First-principles data

RuW2Ta3 (space group P4/mmm), manganese dopant on a tungsten site, substitution level 1/8 by optB88-vdW -> density of states within about 0.4 eV of the Fermi energy 0.553 states/eV per atom
PtTe (space group R-3m), Se substituting for Te, 1 in 26 by MVS -> density of states within about 0.4 eV of the Fermi energy 0.416 states/eV per atom
CoRuTa2Si2 (space group R-3m), neutral silicon vacancy defect, periodic cell with 24 atoms by PBEsol -> density of states within about 0.4 eV of the Fermi energy 0.667 states/eV per atom
Ga2Pd4ScMg (space group R-3m) by HSE06 -> density of states within about 0.4 eV of the Fermi energy 0.343 states/eV per atom
IrSn2 (space group Fm-3m), Be substituting for Sn, 6.25% Be by MS-B86bl -> density of states within about 0.4 eV of the Fermi energy 0.466 states/eV per atom
Sn3Pt2IrRu3Ti3 (space group Imm2) by PBEsol -> density of states within about 0.4 eV of the Fermi energy 0.391 states/eV per atom, Hill shear modulus 85.45 GPa, Young's modulus E in the Hill approximation 226.7 GPa, max. Γ phonon freq. (computed cell) 255.5 cm⁻¹, TiRuIrSn–TiRuPtSn mixing energy (I-4m2 endmembers as reference) -3.492 meV atom⁻¹, Poisson's ratio (Hill) 0.326
Rh2CuSi (space group P4/mmm), neutral Si-on-Cu antisite, 32-atom cell by PBEsol -> density of states within about 0.4 eV of the Fermi energy 0.337 states/eV per atom
Pt3RuLa2As4 (space group P-4m2), neutral arsenic vacancy defect (site 3 of 3), periodic cell with 30 atoms by HSE06 -> density of states within about 0.4 eV of the Fermi energy 0.377 states/eV per atom
Mn8WNb3 (space group P3m1) by MS1 -> density of states within about 0.4 eV of the Fermi energy 1.304 states/eV per atom
BaZn2Bi2 (space group I4/mmm), neutral Bi vacancy, 25-atom cell by PBEsol -> density of states within about 0.4 eV of the Fermi energy 0.279 states/eV per atom
Al6CuAg (space group Fm-3m), neutral copper-on-aluminum antisite defect, periodic cell with 32 atoms by r2SCAN (remark: doubtful) -> density of states within about 0.4 eV of the Fermi energy 0.346 states/eV per atom
Ag3Pt2 (space group P2/m), neutral platinum vacancy defect (next to 10 Ag and 2 Pt), periodic cell with 40 atoms by r2SCAN+SOC -> density of states within about 0.4 eV of the Fermi energy 0.465 states/eV per atom